| Formula | Space group | System | Functional | Remark | Surface energy [J/m²] |
|---|---|---|---|---|---|
| Rb<sub>3</sub>SiTe<sub>3</sub> | C2/m, No. 12 | (001) slab | r2SCAN | - | 0.26 |
| Co<sub>2</sub>Zn | P-3m1, No. 164 | (0001) slab | r²SCAN+rVV10 | - | 1.75 |
| NbFeCoGa | F-43m | (210) surface | r2SCAN | - | 2.48 |
| MgV<sub>2</sub>Pd<sub>2</sub> | I4/mmm, No. 139 | (103) slab | PBEsol | - | 1.72 |
| SrMg<sub>2</sub>Sb<sub>2</sub> | P-3m1, No. 164 | (0001) slab | r2SCAN | - | 0.56 |
| Cs2RbK6P3 | P-3m1 | (10-13) surface | r2SCAN | - | 0.23 |
| Nb3Mn3ZnSi2 | P-6 | (11-21) surface | r2SCAN | - | 2.19 |
| LiCr2Re2F15 | P6322 | (10-10) surface | r²SCAN+U | may be polar | 0.76 |
| Cs10Rb2TiPb5Sn3S4 | P-1 | (001) surface | r²SCAN+rVV10 | - | 0.22 |
| Fe<sub>5</sub>Co<sub>3</sub> | Im-3m, No. 229 | (100) slab | r2SCAN | - | 2.92 |
| Y<sub>2</sub>BO<sub>3</sub>N | P3m1, No. 156 | (10-11) slab | r2SCAN | - | 0.83 |
| MnFe<sub>3</sub>PdB<sub>4</sub> | P4<sub>2</sub>mc, No. 105 | (001) slab | r2SCAN | - | 1.88 |
| AgCu<sub>3</sub>S<sub>8</sub> | R-3, No. 148 | (3-1-21) slab | r²SCAN+rVV10 | - | 0.60 |
| PaBN | Cmcm | (010) surface | r2SCAN | - | 1.34 |
| Be4Ni3Al5O16 | P-1 | (120) surface | r2SCAN | - | 1.74 |
| potassium hexafluorophosphate | R-3, No. 148 | (11-20) slab | r2SCAN | - | 0.13 |
| TcNi2B2 | Pmmn | (012) surface, no spin | r2SCAN | - | 2.72 |
| Cs<sub>3</sub>PdPb<sub>4</sub> | Pmmn, No. 59 | (120) slab | r2SCAN | - | 0.21 |
| Zr<sub>4</sub>V<sub>3</sub>CrAs<sub>4</sub> | P4/mmm, No. 123 | (112) slab | r2SCAN | - | 1.51 |
| MnCu4Sn | F-43m | (331) surface | r2SCAN | - | 1.47 |
| ThCr<sub>2</sub>Si<sub>2</sub> | I4/mmm, No. 139 | (112) slab | r2SCAN | - | 1.69 |
| ScAlO3 | Cmcm | (011) surface | r2SCAN | - | 1.27 |
| Mg<sub>2</sub>Sc<sub>3</sub>TiS<sub>8</sub> | R-3m, No. 166 | (01-12) slab | r2SCAN | may be polar | 0.77 |
| ScIr6Sn | Fm-3m | (211) surface | r2SCAN | - | 2.23 |